Computed values

Formula  Theory  Remark  Shortest bond from adsorbate Al to surface Co [Å]  Shortest bond from adsorbate Al to surface Al [Å]  Shortest bond from adsorbate C to surface Co [Å]  Longest C-C bond length within the adsorbate [Å]  Longest Al-C bond length within the adsorbate [Å]
Al(CH2CHCH2)(CH3)2 adsorbed on Al/Co-terminated CoAl(110)  rev-vdW-DF2  a bond is so stretched that an adsorbate may be little more than its pieces; some starts fell apart, so it may be short-lived  2.39  2.97  2.06  1.48  2.00